{"formula": "orthorhombic MnFeCo₃Pd₃", "sg": "Pmmm, #47", "xc": "PET-OMat-S (machine-learned potential)", "remark": "without LO-TO splitting", "maximum zone-center phonon frequency (no LO-TO splitting) [cm-1]": 246}